compound; symmetry; method; result; experiment
Tl2CoMnCl6; P4/mmm; r2SCAN+U+rVV10 fit to orders; "magnon bandwidth W from a fit to the energies of magnetic configurations 51 meV; θCW (fit to energies of magnetic configurations) -281 K; magnon velocity from energy mapping 12.5 km s⁻¹"; -
chromium silicon telluride (CrSiTe₃); R3̄; r2SCAN+rVV10 fit to orders; "magnon bandwidth W from a fit to the energies of magnetic configurations 55 meV; θCW (fit to energies of magnetic configurations) 160 K"; -
La2NiO4; I4/mmm; r2SCAN+U fit to orders; "magnon bandwidth W from a fit to the energies of magnetic configurations 128 meV; θCW (fit to energies of magnetic configurations) -580 K; magnon velocity from energy mapping 52.8 km s⁻¹; mean-field Néel temperature T_N from energy mapping 506 K"; La2NiO4 (phase not stated): Curie-Weiss temperature -500 K (approximate, from high-temperature Curie-Weiss region above 200 K)
CrNa₂F₄; P2₁/c; r2SCAN+U fit to orders; "magnon bandwidth W from a fit to the energies of magnetic configurations 4 meV; θCW (fit to energies of magnetic configurations) 16 K; spin wave stiffness coefficient from exchange constants fitted to spin configurations 4 meV Å²"; Curie-Weiss temperature 0 K
Mn₂Rb₃Cl₇; I4/mmm; r2SCAN+U+rVV10 fit to orders; "magnon bandwidth W from a fit to the energies of magnetic configurations 13 meV; θCW (fit to energies of magnetic configurations) -153 K; magnon velocity from energy mapping 6.6 km s⁻¹"; -
Mn₂LiF₆; P1; r2SCAN+U fit to orders; "magnon bandwidth W from a fit to the energies of magnetic configurations 65 meV; θCW (fit to energies of magnetic configurations) 177 K; magnon velocity from energy mapping 5.4 km s⁻¹; mean-field Néel temperature T_N from energy mapping 291 K"; -
MnNiRb₂Cl₆; P4/mmm; r2SCAN+U fit to orders; "magnon bandwidth W from a fit to the energies of magnetic configurations 108 meV; θCW (fit to energies of magnetic configurations) -236 K; magnon velocity from energy mapping 13.3 km s⁻¹; mean-field Néel temperature T_N from energy mapping 342 K"; -
FeNiRb₂Cl₆; P4/mmm; r2SCAN+U+rVV10 fit to orders; "magnon bandwidth W from a fit to the energies of magnetic configurations 125 meV; θCW (fit to energies of magnetic configurations) -341 K; magnon velocity from energy mapping 22.4 km s⁻¹"; -
CoCs₂Cl₅; P4/mmm; r2SCAN+U+rVV10 fit to orders; "magnon bandwidth W from a fit to the energies of magnetic configurations 53 meV; θCW (fit to energies of magnetic configurations) -205 K; magnon velocity from energy mapping 40.1 km s⁻¹"; -
CoRbF₄; P4/mmm; r2SCAN+U fit to orders; "magnon bandwidth W from a fit to the energies of magnetic configurations 69 meV; θCW (fit to energies of magnetic configurations) -561 K; magnon velocity from energy mapping 27.8 km s⁻¹; mean-field Néel temperature T_N from energy mapping 530 K"; -
potassium hexachloromanganate(IV) (K₂MnCl₆); Fm3̄m; r2SCAN+U+rVV10 fit to orders; "magnon bandwidth W from a fit to the energies of magnetic configurations 3 meV; θCW (fit to energies of magnetic configurations) -28 K; magnon velocity from energy mapping 2.3 km s⁻¹"; Curie-Weiss temperature -35 K (K2PtCl6 type, powder, magnetic susceptibility)
Fe₂Ba₃O₇; Ccce; r2SCAN+U fit to orders; "magnon bandwidth W from a fit to the energies of magnetic configurations 140 meV; θCW (fit to energies of magnetic configurations) 518 K; spin wave stiffness coefficient from exchange constants fitted to spin configurations 60 meV Å²"; -
vanadium(III) oxyfluoride (VOF); Pca2₁; r2SCAN+U fit to orders; "magnon bandwidth W from a fit to the energies of magnetic configurations 138 meV; θCW (fit to energies of magnetic configurations) 345 K; spin wave stiffness coefficient from exchange constants fitted to spin configurations 93 meV Å²"; VOF (rutile, P42/mnm): Curie-Weiss temperature -10 K
CrVO3(OH); Pm; r2SCAN+U+rVV10 fit to orders; "magnon bandwidth W from a fit to the energies of magnetic configurations 134 meV; θCW (fit to energies of magnetic configurations) 144 K; spin wave stiffness coefficient from exchange constants fitted to spin configurations 93 meV Å²"; -
CoNiF₆; R3̄; r2SCAN+U fit to orders; "magnon bandwidth W from a fit to the energies of magnetic configurations 90 meV; θCW (fit to energies of magnetic configurations) 149 K"; -
ZnNiO2; P4/mmm; r2SCAN+U+rVV10 fit to orders; "magnon bandwidth W from a fit to the energies of magnetic configurations 117 meV; θCW (fit to energies of magnetic configurations) -464 K; magnon velocity from energy mapping 41.8 km s⁻¹"; -